Simulation summary

thermal ALD process Ti(N(CH3)2)4 → Si2H6 for Ti5Si3 on Ti5Si3(0001) with mixed Si/Ti termination, doses: 10 Pa for 2 s then 100 Pa for 10 s, with 5 s purges by a mean-field microkinetic model on rev-vdW-DF2 (worse than guessing on published processes) (remark: this model missed its lab check; the model has no sink for the precursor's carbon, so any that stays limits growth; no growth of Ti5Si3; that may be false, as this functional puts deposition too far uphill) → net growth per cycle (GPC) of Si at 200 °C 0.00 atoms/nm², net growth per cycle (GPC) of Ti at 200 °C 0.00 atoms/nm²
thermal ALD of TiSi2 on Si/Ti-terminated C54-TiSi2(131) (axes a < b < c) from Ti(N(CH3)2)2Cl2, then SiH4, then H2, doses: 10 Pa for 2 s then 100 Pa for 10 s then 100 Pa for 10 s, with 5 s purges by a mean-field microkinetic model on optB88-vdW//rev-vdW-DF2 (worse than guessing on published processes) (remark: this model missed its lab check; growth from the precursor alone may be false; the model has no sink for the precursor's carbon, so any that stays limits growth; some by-products' volatility is assumed; saturation is unsure, as dense layers rebuild the surface; no growth of TiSi2, with solid Si3N4 favoured; that may be false, as this functional puts deposition too far uphill) → net growth per cycle (GPC) of Si at 200 °C 0.00 atoms/nm², net growth per cycle (GPC) of Ti at 200 °C 0.00 atoms/nm², net growth per cycle (GPC) of Si at 300 °C 0.058 atoms/nm², net growth per cycle (GPC) of Ti at 300 °C 0.029 atoms/nm²
thermal ALD process for TaSi2 with TaF5 as the first precursor and SiH2Cl2 as the second reactant on Si-terminated TaSi2(10-12), doses: 10 Pa for 2 s then 100 Pa for 10 s, with 5 s purges by a mean-field microkinetic model on r2SCAN+rVV10//rev-vdW-DF2 (worse than guessing on published processes) (remark: this model missed its lab check; some by-products' volatility is assumed; saturation is unsure, as dense layers rebuild the surface; self-limited growth; the amount may depend on the film's assumed reach) → net growth per cycle (GPC) of Si at 300 °C 17 atoms/nm², net growth per cycle (GPC) of Ta at 300 °C 8.5 atoms/nm², net growth per cycle (GPC) of Si at 400 °C 13 atoms/nm², net growth per cycle (GPC) of Ta at 400 °C 6.4 atoms/nm²
thermal ALD of RhSi on Si-terminated MnP-type RhSi(011) (axes b < a < c) from Rh(Me-amd)(CO)2, then SiH3CH3, doses: 10 Pa for 2 s then 100 Pa for 10 s, with 5 s purges, Me-amd: N,N'-dimethylacetamidinate by a mean-field microkinetic model on optB88-vdW//rev-vdW-DF2 (worse than guessing on published processes) (remark: this model missed its lab check; growth from the precursor alone may be false; the precursor already loosens a ligand as it lands; the model has no sink for the precursor's carbon, so any that stays limits growth; no growth of RhSi, with solid C favoured; that may be false, as this functional puts deposition too far uphill; not yet steady) → net growth per cycle (GPC) of Si at 100 °C 0.0090 atoms/nm²
thermal TiSi ALD (Ti(C6H6)2 → Si2H6) on the Si-terminated (210) face of TiSi (axis convention b < c < a), doses: 10 Pa for 2 s then 100 Pa for 10 s, with 5 s purges by a mean-field microkinetic model on optB88-vdW//rev-vdW-DF2 (worse than guessing on published processes) (remark: this model missed its lab check; the model has no sink for the precursor's carbon, so any that stays limits growth; no growth of TiSi, with solid SiC favoured; that may be false, as this functional puts deposition too far uphill) → net growth per cycle (GPC) of Si at 100 °C 0.00 atoms/nm², net growth per cycle (GPC) of Ti at 100 °C 0.00 atoms/nm², net growth per cycle (GPC) of Si at 200 °C 0.00 atoms/nm², net growth per cycle (GPC) of Ti at 200 °C 0.00 atoms/nm², net growth per cycle (GPC) of Si at 300 °C 0.0070 atoms/nm², net growth per cycle (GPC) of Ti at 300 °C 0.00 atoms/nm²
thermal ALD of ZrSi2 on Si-terminated ZrSi2(021) (axes c < a < b) from ZrI4, then SiH4, then H2, doses: 10 Pa for 2 s then 100 Pa for 10 s then 100 Pa for 10 s, with 5 s purges by a mean-field microkinetic model on r2SCAN+rVV10//rev-vdW-DF2 (worse than guessing on published processes) (remark: this model missed its lab check; some by-products' volatility is assumed; no growth of ZrSi2; that may be false, as this functional puts deposition too far uphill) → net growth per cycle (GPC) of Si at 400 °C 0.23 atoms/nm², net growth per cycle (GPC) of Zr at 400 °C 0.11 atoms/nm²